Computed values

| formula | case | functional | remark | result |
|---|---|---|---|---|
| In-Ga-Zn oxide (amorphous, 3:1:1 metal atomic ratio) | In atom (bonded to 6 O at 2.11 to 2.41 Å), defect-free, quenched sample 6 | HSE06 on r2SCAN geometries | such values missed their lab check, which had only other elements; a learned potential made the glass | quadrupole coupling constant C_Q of ¹¹⁵In -101 MHz |
| amorphous In-Ga-Zn oxide (In:Ga:Zn = 10:1:1) | In atom (bonded to 5 O at 2.05 to 2.26 Å), defect-free, quenched sample 7 | HSE06 on r2SCAN geometries | such values missed their lab check, which had only other elements; a learned potential made the glass | quadrupole coupling constant C_Q of ¹¹⁵In 304 MHz |
| In-Ga-Zn oxide (amorphous, 3:2:1 metal atomic ratio) | In atom (bonded to 5 O at 2.05 to 2.18 Å), defect-free, quenched sample 6 | r2SCAN meta-GGA | such values missed their lab check, which had only other elements; a learned potential made the glass | quadrupole coupling constant C_Q of ¹¹⁵In 147 MHz; asymmetry parameter η of the electric field gradient tensor 0.65 |
| amorphous In-Ga oxide (In:Ga = 1:1) | In atom (bonded to 7 O; 2.66 Å from the defect) at interstitial H (charge +1; as a hydroxyl; nearest metals Ga at 2.4 Å, Ga at 2.5 Å, In at 2.6 Å, In at 2.6 Å and In at 2.7 Å) | HSE06 on r2SCAN geometries | such values missed their lab check, which had only other elements; a learned potential made the glass; the sign means little, as η is near 1 | quadrupole coupling constant C_Q of ¹¹⁵In -103 MHz |
| amorphous indium-zinc oxide (5:1 In:Zn) | In atom (bonded to 6 O; 2.59 Å from the defect) at interstitial H (charge +1; as a hydroxyl; nearest metals In at 2.5 Å, In at 2.6 Å, In at 2.7 Å, In at 2.8 Å and Zn at 2.9 Å) | LAK on r2SCAN geometries | such values missed their lab check, which had only other elements; a learned potential made the glass | quadrupole coupling constant C_Q of ¹¹⁵In 100 MHz |
| In-Ga-Zn oxide (amorphous, 2:1:1 metal atomic ratio) | In atom (bonded to 5 O; 2.69 Å from the defect) at interstitial H (charge -1; as H on metal; nearest metals In at 1.8 Å, In at 2.7 Å, Zn at 2.8 Å, Zn at 2.9 Å and Zn at 3.5 Å) | HSE06 on r2SCAN geometries | such values missed their lab check, which had only other elements; a learned potential made the glass; usually not the lowest form at this charge | quadrupole coupling constant C_Q of ¹¹⁵In -334 MHz |
| amorphous In-Zn oxide (In:Zn = 2:1) | In atom (bonded to 5 O; to 6 O without the defect; 2.86 Å from the defect) at interstitial H (charge +1; as a hydroxyl; nearest metals Zn at 2.4 Å, In at 2.8 Å, In at 2.8 Å, In at 2.9 Å and In at 3.2 Å) | r2SCAN meta-GGA | such values missed their lab check, which had only other elements; a learned potential made the glass | quadrupole coupling constant C_Q of ¹¹⁵In -269 MHz; asymmetry parameter η of the electric field gradient tensor 0.72 |
| amorphous indium-gallium oxide (1:2 In:Ga) | In atom (bonded to 6 O at 2.09 to 2.37 Å), defect-free, quenched sample 4 | r2SCAN meta-GGA | such values missed their lab check, which had only other elements; a learned potential made the glass | quadrupole coupling constant C_Q of ¹¹⁵In -301 MHz; asymmetry parameter η of the electric field gradient tensor 0.45 |
| amorphous In-Zn oxide (In:Zn = 1:5) | In atom (bonded to 6 O at 2.06 to 2.55 Å), defect-free, quenched sample 3 | HSE06 on r2SCAN geometries | such values missed their lab check, which had only other elements; a learned potential made the glass | quadrupole coupling constant C_Q of ¹¹⁵In 190 MHz |
| In-Ga-Zn oxide (amorphous, 4:1:1 metal atomic ratio) | In atom (bonded to 6 O at 2.06 to 2.36 Å), defect-free, quenched sample 6 | HSE06 on r2SCAN geometries | such values missed their lab check, which had only other elements; a learned potential made the glass | quadrupole coupling constant C_Q of ¹¹⁵In 102 MHz |
| In-Ga-Zn oxide (amorphous, 2:3:1 metal atomic ratio) | In atom (bonded to 6 O; 2.78 Å from the defect) at interstitial H (charge +1; as a hydroxyl; nearest metals Ga at 2.5 Å, In at 2.6 Å, In at 2.6 Å, In at 2.8 Å and Zn at 3.2 Å) | LAK on r2SCAN geometries | such values missed their lab check, which had only other elements; a learned potential made the glass; includes a lasting rearrangement of the glass; the sign means little, as η is near 1 | quadrupole coupling constant C_Q of ¹¹⁵In -209 MHz |
| In-Ga-Zn oxide (amorphous, 2:1:3 metal atomic ratio) | In atom (bonded to 5 O; to 6 O without the defect; 2.21 Å from the defect) at an O vacancy (charge +2; the missing O was bonded to 3 In and 1 Ga; nearest metals In at 2.2 Å, In at 2.3 Å, In at 2.5 Å, Ga at 2.6 Å and Ga at 3.1 Å) | LAK on r2SCAN geometries | such values missed their lab check, which had only other elements; a learned potential made the glass | quadrupole coupling constant C_Q of ¹¹⁵In 218 MHz |
| In-Ga-Zn oxide (amorphous, 1:1:2 metal atomic ratio) | In atom (bonded to 6 O; 2.34 Å from the defect) at an O vacancy (charge +2; the missing O was bonded to 2 In and 2 Zn; nearest metals Zn at 1.8 Å, In at 2.3 Å, In at 2.3 Å, Zn at 2.8 Å and Ga at 3.3 Å) | HSE06 on r2SCAN geometries | such values missed their lab check, which had only other elements; a learned potential made the glass | quadrupole coupling constant C_Q of ¹¹⁵In -260 MHz |
| In-Ga-Zn oxide (amorphous, 5:1:6 metal atomic ratio) | In atom (bonded to 5 O; 3.46 Å from the defect) at interstitial H (charge -1; as H on metal; nearest metals Zn at 1.6 Å, In at 2.0 Å, Zn at 2.4 Å, Zn at 2.6 Å and Zn at 3.2 Å) | r2SCAN meta-GGA | such values missed their lab check, which had only other elements; a learned potential made the glass; usually not the lowest form at this charge; includes a lasting rearrangement of the glass; the sign means little, as η is near 1 | quadrupole coupling constant C_Q of ¹¹⁵In -150 MHz; asymmetry parameter η of the electric field gradient tensor 0.96 |
| low-density non-crystalline InGaZnO4 (mass density 5.53 g/cm³) | In atom (bonded to 5 O; to 4 O without the defect; 3.46 Å from the defect) at an O vacancy holding one H (charge -1; as H on metal; the missing O was bonded to 3 In and 1 Zn; nearest metals Zn at 2.1 Å, In at 2.3 Å, In at 2.5 Å, In at 2.5 Å and In at 2.8 Å) | HSE06 on r2SCAN geometries | such values missed their lab check, which had only other elements; a learned potential made the glass; it may ionize in a larger cell; metals trap two of the electrons, and in HSE06 such forms are almost never as stable as charge +1 | quadrupole coupling constant C_Q of ¹¹⁵In -190 MHz |
| In-Ga-Zn oxide (amorphous, 1:2:1 metal atomic ratio) | In atom (neighbours O at 2.06, 2.12, 2.18, 2.31 and 2.63 Å; H at 1.76 Å; nearest metal Ga at 3.12 Å; 1.76 Å from the defect) at an O vacancy with two H 2.2 and 4.7 Å away (charge +2; as one H on metal and a hydroxyl; the missing O was bonded to 2 In, 1 Ga and 1 Zn; the metals nearest to the vacant site are Zn at 2.0 Å, Ga at 2.1 Å, In at 2.5 Å, In at 2.9 Å and Ga at 3.2 Å) | LAK on r2SCAN geometries | such values missed their lab check, which had only other elements; a learned potential made the glass | quadrupole coupling constant C_Q of ¹¹⁵In -345 MHz; asymmetry parameter η of the electric field gradient tensor 0.46 |